Formula, Symmetry, Theory, Result, observed
PtTe₅, "P3̄m1, trigonal", r²SCAN+D4, calculated density 7.95 g/cm³; D(E_F) 0.195 per eV per atom, -
Bi2Ti2O7, P31, DFT (r2SCAN), calculated density 7.27 g/cm³; energy relative to competing phases 23 meV/atom; crystal binding energy relative to isolated atoms 5.48 eV atom⁻¹, -
LiAgSn₂Si₃As₆, "I222, orthorhombic", r²SCAN+rVV10, calculated density 4.86 g/cm³; energy relative to competing phases 24 meV/atom; crystal binding energy relative to isolated atoms 3.58 eV atom⁻¹, -
Nd₂NiPdO₅, "P2/m, monoclinic", DFT (r2SCAN), calculated density 7.57 g/cm³; energy relative to competing phases 28 meV/atom, -
zircon-type ScAsO4, I41/amd, DFT (r2SCAN), calculated density 4.41 g/cm³; energy relative to competing phases -117 meV/atom; crystal binding energy relative to isolated atoms 5.51 eV atom⁻¹, -
Na₃SnBi₂, "Pmma, orthorhombic", r²SCAN+rVV10, calculated density 6.21 g/cm³; energy relative to competing phases 34 meV/atom; crystal binding energy relative to isolated atoms 2.32 eV atom⁻¹; D(E_F) 0.33 per eV per atom, -
Zr2B2N, P-6m2, DFT (r2SCAN), calculated density 6.59 g/cm³; energy relative to competing phases 38 meV/atom; crystal binding energy relative to isolated atoms 7.09 eV atom⁻¹; D(E_F) 0.20 per eV per atom, -
PbSn₃O₈, "C222, orthorhombic", r²SCAN+rVV10, calculated density 6.81 g/cm³; energy relative to competing phases 113 meV/atom; crystal binding energy relative to isolated atoms 4.63 eV atom⁻¹, -
InSn₄Sb₅, "R3m, rhombohedral", r²SCAN+rVV10, calculated density 6.86 g/cm³; energy relative to competing phases 47 meV/atom; crystal binding energy relative to isolated atoms 3.05 eV atom⁻¹; D(E_F) 0.37 per eV per atom, -
Li₂PbSe₃, "Cmc2₁, orthorhombic", r²SCAN+rVV10, calculated density 4.84 g/cm³; energy relative to competing phases 144 meV/atom; crystal binding energy relative to isolated atoms 3.20 eV atom⁻¹, -
Li₂BaGaAlO₂N₂, "P2/m, monoclinic", DFT (LDA), calculated density 4.91 g/cm³; energy relative to competing phases 34 meV/atom, -
CaLaSe₂, "P4/mmm, tetragonal", DFT (r2SCAN), calculated density 5.09 g/cm³; energy relative to competing phases 47 meV/atom; crystal binding energy relative to isolated atoms 5.01 eV atom⁻¹; D(E_F) 0.33 per eV per atom, -
MgMnTeO₆, "P312, trigonal", r²SCAN+U, calculated density 5.18 g/cm³; energy relative to competing phases -17 meV/atom, -
InMo₃Se₆, "Amm2, orthorhombic", DFT (r2SCAN), calculated density 5.67 g/cm³; energy relative to competing phases 109 meV/atom; crystal binding energy relative to isolated atoms 4.03 eV atom⁻¹; D(E_F) 0.49 per eV per atom, -
V2WO8, P212121, r²SCAN+U, calculated density 4.32 g/cm³; energy relative to competing phases 27 meV/atom, -
SnO₂, "C2/m, monoclinic", DFT (r2SCAN), calculated density 6.67 g/cm³; energy relative to competing phases 40 meV/atom; crystal binding energy relative to isolated atoms 4.77 eV atom⁻¹, "SnO2 (P42/mnm): cohesive energy 1381.1 kJ/mol, or 4.7714 eV per atom (enthalpy of atomisation at 298.15 K); SnO2 (tetragonal, P42/mnm): density 7 g/cm³"
ScBr₂F, "Immm, orthorhombic", vdW-DF-cx, calculated density 3.74 g/cm³; energy relative to competing phases 10 meV/atom, -
TbIrGe, Pnma, DFT (r2SCAN), calculated density 12.51 g/cm³; energy relative to competing phases -31 meV/atom; D(E_F) 0.33 per eV per atom, -
Ba₃LaTi₄O₁₂, "P6₃/mmc, hexagonal", DFT (r2SCAN), calculated density 6.00 g/cm³; energy relative to competing phases 20 meV/atom; crystal binding energy relative to isolated atoms 6.58 eV atom⁻¹; D(E_F) 0.17 per eV per atom, -
NaSbSe₂, "C2/c, monoclinic", r²SCAN+rVV10, calculated density 4.76 g/cm³; energy relative to competing phases -55 meV/atom; crystal binding energy relative to isolated atoms 3.08 eV atom⁻¹, "NaSbSe2 (β, NaCl type, high-temperature modification, Fm-3m): density 4.68 g/cm³ (directly measured, not X-ray density)"
NbAl₅, "P6₃22, hexagonal", DFT (r2SCAN), calculated density 3.93 g/cm³; energy relative to competing phases 90 meV/atom; crystal binding energy relative to isolated atoms 4.30 eV atom⁻¹; D(E_F) 0.69 per eV per atom, -
Tl2InAlTe4, P4/nbm, r²SCAN+rVV10, calculated density 6.88 g/cm³; energy relative to competing phases 6 meV/atom; crystal binding energy relative to isolated atoms 3.15 eV atom⁻¹, -
CuAlGe₂N₄, "Pc, monoclinic", r²SCAN+rVV10, calculated density 5.58 g/cm³; energy relative to competing phases 51 meV/atom; crystal binding energy relative to isolated atoms 4.90 eV atom⁻¹, -
Nb4VO5, P4/mmm, DFT-PBEsol, calculated density 7.07 g/cm³; energy relative to competing phases 25 meV/atom; D(E_F) 0.47 per eV per atom, -